Fe$_{2}$Co (Fmmm, no. 69) was studied in PBEsol, where its Fermi-surface average of v$_{F}$ equals 3.542 10⁵ m/s, its spin polarization P close to the Fermi level equals -29.65 % and its maximum site-projected spin moment equals 2.433 Bohr magnetons.